Computed values

C24H30Ho2O18P6 (#2) was studied in r2SCAN+rVV10, where its E(VB) − E(VB−1) equals 0.19 eV.
RbMgCd3Sb3 (Pmm2) was studied in r2SCAN+rVV10, where its E(VB) − E(VB−1) equals 0.00 eV.
K3Tl2RhO6 (#12) was studied in r2SCAN, where its E(VB) − E(VB−1) equals 0.00 eV.
Rb3CeF7 (#8) was studied in r2SCAN, where its E(VB) − E(VB−1) equals 0.00 eV.
YHfF7 (#4) was studied in r2SCAN, where its E(VB) − E(VB−1) equals 0.00 eV.
Within r2SCAN, ScNiAs (#216) is found to have an E(VB) − E(VB−1) of 0.00 eV.
LiSrTeI (#166) was studied in r2SCAN+rVV10, where its E(VB) − E(VB−1) equals 0.00 eV.
Within r2SCAN, HoCuS2 (#62) is found to have an E(VB) − E(VB−1) of 0.01 eV.